DFT results

According to HISS, the (112̄0) surface plane of V₂BaF₆ [P3̄1m] (11.0 Å film) (remark: not the ground state) has a computed electronic band gap of 3.74 eV. According to r2SCAN, the (010) surface plane of SnCu₂S₃ [Imm2] (17.1 Å film) (remark: doubtful: the gap is so narrow that the bands may be crossed or inverted) has a computed electronic band gap of 0.03 eV. According to HSE06, O substituting for N (next to 6 Hf) in Hf2ZrTiN4 [P3m1] (1 in 16) has a DOS within ~0.4 eV of EF of 0.224 states/eV per atom. According to SevenNet-l3i5 (machine-learned potential), the (010) surface plane of NbTa₂Sc₃C₆ [C2/m] (14.3 Å film) has a surface energy per unit area of 2.71 J/m². At the OFR2 level, Sc₆O₃N₂ [C2/m] shows a heat of formation of -2.52 eV/atom. According to MS1, Pb substituting for Hf (8-fold site) in Hf5Ge3 [P63/mcm] (1 in 20) (remark: doubtful: it includes the strain energy of another functional's geometry) has a substitution energy E_sub of 3.19 eV. According to PBEsol, GaZnAg [I4mm] has a lowest q = 0 optical phonon frequency ν_opt (minus sign if imaginary) of 109.1 cm^-1. According to PBEsol, Zr₃Te₂Se [Cmcm] has a bulk elastic modulus of 111 GPa. At the r2SCAN+rVV10 level, an arsenic substitutional on germanium in ilmenite-type MgGeO₃ (1 in 8) shows a M_tot per cell of 1 μ_B and a largest single-site spin moment (m_max) of 0.265 μ_B. According to SevenNet-l3i5 (machine-learned potential), the (101) surface plane of PdTb₂BaO₅ [P4/mbm] (4.3 Å film) has a surface energy per unit area of 0.96 J/m². At the SOGGA11-X level, H₂Ti₆O₁₃ [C2/m] shows a computed max. energy gap near EF of 6.855 eV and a computed HOMO-LUMO energy gap ΔEHL of 6.855 eV. At the LC-ωPBE level, Zr₃Pb₂O₈ [C2/m] shows a computed electronic band gap of 9.56 eV. At the OFR2 level, the (001) surface of Au6In3Sb2 [P21/c] (4.9 Å film) (remark: doubtful: the cells may differ in a second way, such as a distortion that only some of them made, so their differences needn't come from the stated change) shows a vacuum work function of 4.35 eV. According to r2SCAN+SOC, the (010) surface plane of GaPdMg [Pnma] (6.3 Å film) (remark: doubtful) has a DOS within ~0.2 eV of EF of 0.368 states/eV per atom. According to r2SCAN+SOC, a neutral In vacancy (site 1 of 2) in Pd12In3Sn [P4/mmm] (32-atom cell) has a DOS within ~0.4 eV of EF of 0.748 states/eV per atom. According to HSE06, a neutral selenium-site vacancy in GaNb₄Te₆Se₂ [Imm2] (26-atom cell) (remark: doubtful: the average over energy may be far from the value at the Fermi level itself, and can even change the other way) has a DOS within ~0.4 eV of EF of 0.267 states/eV per atom.